Compound; System; Method; Remark; Result
amorphous oxide with a metal composition of In:Ga:Zn = 3:1:1; In atom (bonded to 5 O at 2.04 to 2.48 Å), undefected host, quenched structure no. 6; r2SCAN with semicore states; "such values missed their lab check, which had only other elements; a learned potential made the glass"; quadrupole coupling C_Q of ¹¹⁵In -378 MHz
atomic I adsorbed on Si-terminated TaSi2(10-12) precovered with 7.9 Si per nm²; supercell area of 1.53 nm²; rev-vdW-DF2; "this method missed its lab check on clean surfaces; the surface itself rearranges"; "adsorption energy (negative if bound) -2.45 eV; change in adsorption energy from the clean surface (positive if weaker) 0.33 eV"
amorphous CaMgSi2O6; reaction Ca-O + HF → Ca-F + H-O of one molecule with one Ca-O bond, at one 2.45 Å bond picked for a low product, with the attacked Ca bonded to 5 O, and the leaving O to 1 Si, 1 Mg and 1 Ca at angles of 98° and 137° to the bond, before the molecule comes; r2SCAN+rVV10; a learned potential made the glass; "Bader charge of the attacked Ca 1.66 e; Bader charge of the leaving O -1.62 e"
OH on the Si-terminated PtSi(011) surface (axes b < a < c) with a precoverage of 7.6 O per nm²; supercell area of 1.58 nm²; rev-vdW-DF2; "the surface itself rearranges; the layer rearranges into a lower form than its reference; may include a further rebuilding of the surface"; "shortest bond from adsorbate O to surface Si 1.62 Å; O-H bond length within the adsorbate 0.99 Å"